DFT results

At the PBEsol level, the band of the S-H stretch of SH bonded to Ge and Hf (one mode per cell) at the reacting site after the step S-H* + HfCl4 → S-HfCl3* + HCl on SH/H-terminated Ge(100)-(2×1) (one of each per dimer, all SH on the same side of the dimer row) (1.3 nm² cell) (remark: not checked against measurements; the product may have lower forms) shows an infrared intensity (per cell, field normal to the surface) of 0.4 km/mol.
According to rev-vdW-DF2, adsorbed Al atom on Al-precovered Ru(0001), precoverage 13.8 × 10¹⁴ cm⁻² (1.02 nm² cell) (remark: the surface itself rearranges) has a net Bader charge on the adsorbate of 0.72 e, a work function change on adsorption of -0.09 eV and a highest harmonic wavenumber of the adsorbate of 297 cm-1.
According to LC-ωPBE-D3(BJ)/SMD//B3LYP-D4 with no outer waters, the aqueous conversion of [Ba(C2O4)(OH)(H2O)6]⁻ (distorted dodecahedral, singlet, ligand bound by 1 carboxyl O) to [Ba(C2O4)(OH)(H2O)4]⁻ (capped trigonal prismatic, singlet, ligand bound by 2 carboxyl O) (balanced by liquid water; ligand, in any protonation state: oxalate) (remark: not checked against measurements) has a standard Gibbs energy change at 25 °C of -18.2 kJ/mol.
According to r2SCAN, Re on In's site in bixbyite In2O3 [Ia-3] (on the In site with 6 O neighbours at a mean 2.19 Å, net spin 1 μB at charge +3 and 2 μB at charge +2) (remark: such values missed their lab check) has a relaxation energy (charge +3, from the geometry of charge +2) of 0.85 eV, a Huang Rhys factor (charge +3, from the geometry of charge +2) of 20, an effective phonon energy (charge +3, along the +3/+2 configuration coordinate) of 38 meV and an effective phonon energy (charge +2, along the +3/+2 configuration coordinate) of 37 meV.
At the transition-state theory on r2SCAN+rVV10 level, the reaction Zr(NMe2)4 → Zr(NMe2)3* + NMe2* (dissociative adsorption) on uncovered TiN(100) surface (1.16 nm² cell) (remark: this method missed its lab check on barriers; crowded by its periodic images; its electronic state is in doubt) shows a log10 of the rate constant of crossing the barrier in s⁻¹ (from the adsorbed state, 100 °C) of -2.4, a log10 of the rate constant of crossing the barrier in s⁻¹ (from the adsorbed state, 200 °C) of 0.8, a log10 of the rate constant of crossing the barrier in s⁻¹ (from the adsorbed state, 300 °C) of 2.9 and a log10 of the rate constant of crossing the barrier in s⁻¹ (from the adsorbed state, 400 °C) of 4.4.
According to rev-vdW-DF2, the band of the O-H stretch of OH bonded to Mo (one mode per cell) at the reacting site after the step O-MoO2Cl* + H2O → O-MoO2(OH)* + HCl (earlier: MoO2Cl2 binds at O-H and loses Cl as HCl) on hydroxylated monoclinic HfO2(-111), with 2.3 terminal OH and 2.3 bridging OH per nm² (1.3 nm² cell) (remark: the product may have lower forms) has a mean length of the stretching bonds of 0.973 Å.
According to r2SCAN, sodium at the Σ5 (310)[001] symmetric tilt grain boundary in bcc molybdenum (most stable site, one solute atom per 0.78 nm²) has a shortest Na-Mo distance from the solute of 2.68 Å, a Bader charge of the Na solute of 0.72 e and a Voronoi volume of the Na solute of 18.5 Å³.
At the HSE06 level, a pair made of hydrogen at an interstitial site and hydrogen at an interstitial site in cubic Y2O3 [No. 206] (charge -1, spin 1/2, about C3 symmetry, nucleus: Y with 6 O at 2.29 Å and 1 H at 2.49 Å, 2.49 Å from the atom with the most spin) (remark: this charge is never the stable one) shows a net spin on the atom (in its Voronoi cell) of 0.001 electrons, a net s spin on the atom (in its PAW sphere) of -0.001 electrons, a net p spin on the atom (in its PAW sphere) of -0.001 electrons, a net d spin on the atom (in its PAW sphere) of 0.003 electrons and a net f spin on the atom (in its PAW sphere) of 0.002 electrons.
At the r2SCAN level, O diffusion along the Σ13 (320)[001] symmetric tilt grain boundary in fcc Cu (remark: this method missed its lab check) shows a migration barrier of the interstitial O (along [001]) of 0.54 eV and a migration barrier of the interstitial O (along [2-30]) of 1.45 eV.
At the HSE06-D3(BJ)//r2SCAN+rVV10 level, the reaction Al* + 3 F* + 2 iPrOH(g) → Al vacancy + AlF(OiPr)2(g) + 2 HF(g) at a top Al atom (originally bonded to 3 F and 3 O) on (0001) surface of fluorinated α-Al2O3, 10.2 F atoms/nm² (in a rebuilt form of the surface, 1.37 nm² cell) (remark: r2SCAN+rVV10 missed its lab check on which materials etch; the surface has many rebuilt forms, and lower ones may exist) shows an overall reaction energy per atom removed of 5.45 eV.
At the r2SCAN on HSE06 geometries level, a substitutional manganese impurity at the gallium site in ZB GaAs (charge 0, spin 2, about C3v symmetry, nucleus: Mn with 4 As at 2.50 to 2.52 Å, part of the defect and with the most spin) (remark: not checked against measurements) shows a quadrupole coupling eQVzz/h of ⁵⁵Mn of 24.4 MHz.
According to HSE06-D3(BJ)//r2SCAN+rVV10, the reaction O-SiH3* + H2Se → O-SiH2(SeH)* + H2 (co-reactant's ligand exchange; following O-H* + SiH3(NiPr2) → O-SiH3* + HNiPr2; the grafted Si is bonded to one O of the surface) on low-cristobalite SiO2(101) carrying 4.9 single (Q³) SiOH groups per 100 Å² (1.63 nm² cell) (remark: r2SCAN+rVV10 missed its lab check on barriers) has an activation barrier (from the adsorbed state) of 1.66 eV, a transition-state energy (relative to the separated reactants) of 1.18 eV and a reverse barrier (from the adsorbed products) of 2.06 eV.